Calculated properties

[HSE] m-ZrO₂, oxygen interstitial, charge -1, spin 1/2, about C1 symmetry, nucleus: Zr with 8 O at 2.07 to 2.36 Å, 2.21 Å from the atom with the most spin (remark: this charge is never the stable one; the isotropic part is numerically unsure by about 3 MHz; the isotropic part lacks core polarization): ⁹¹Zr principal hyperfine coupling constant of smallest magnitude = 11.7 MHz, ⁹¹Zr principal hyperfine coupling constant of intermediate magnitude = 12.5 MHz, zirconium-91 principal hyperfine coupling (largest in magnitude) = 13.5 MHz
[HSE] HfZrO₄ (Pc, no. 7), hydrogen interstitial defect complexed with a hydrogen interstitial defect, polar orthorhombic phase, Hf and Zr in alternate (001) planes, charge -1, spin 1/2, about C1 symmetry, nucleus: Zr with 7 O at 2.06 to 2.33 Å and 1 H at 2.22 Å, 3.71 Å from the atom with the most spin (remark: hardly checked against measurements for such a metal; this charge is never the stable one; much of the isotropic part may be the PAW potential's error; the isotropic part is numerically unsure by about 3 MHz; the orbital term is left out, and may be large; the isotropic part lacks core polarization): ⁹¹Zr principal hyperfine coupling constant of smallest magnitude = -0.11 MHz, ⁹¹Zr principal hyperfine coupling constant of intermediate magnitude = 16.6 MHz, zirconium-91 principal hyperfine coupling (largest in magnitude) = 20.4 MHz